DFT results

crystal; space group; functional; states at Fermi level with spin-orbit coupling [per eV per atom]; cohesive energy with spin-orbit coupling [eV/atom]
Fe₃W₄N₈; C2/m; DFT-r2SCAN; 0.28; 5.87